DFT results

SevenNet-l3i5 (machine-learned potential) run on Al3PAs2 [P3m1] finished: elastic stiffness coefficient c44 = 27.83 GPa, Poisson's ratio (Voigt–Reuss–Hill average) = 0.298, HV (empirical estimate) = 5.031 GPa, vL (polycrystal) = 6.000 km/s, transverse sound velocity vt of the polycrystalline aggregate = 3.219 km/s, θD from elastic constants = 378.9 K
DFT-PBEsol run on thallium(I) hexafluoroantimonate (TlSbF6) [C2/m], (001) in-plane biaxial strain of +1%, no out-of-plane cell relaxation finished: ε(0) = 8
DFT-PBEsol run on SrPtWO6 [P312] (remark: without LO-TO splitting) finished: highest optical phonon frequency at Γ = 746 cm-1
AM05 run on SrIrRhSe6 [P312] finished: volume per atom = 23 Å^3/atom
DFT (LDA) run on CaLaPdZn [F-43m] finished: volume per atom = 22 Å^3/atom
MACE-MPA-0 (machine-learned potential) run on Hg4Zn4Se7S [P1] finished: ΔEf = -0.5 eV per atom
PET-OMat-S (machine-learned potential) run on BeAg2PbSe4 [I-4], cell parameters taken from BeAg2GeSe4 (remark: without LO-TO splitting) finished: highest optical phonon frequency at Γ = 520 cm-1
PET-OMat-S (machine-learned potential) run on Hf2Zr3Zn [P4/mmm] finished: elastic stiffness coefficient c44 = 60.17 GPa, Poisson's ratio (Voigt–Reuss–Hill average) = 0.310, vL (polycrystal) = 3.997 km/s, transverse sound velocity vt of the polycrystalline aggregate = 2.097 km/s, θD from elastic constants = 250.8 K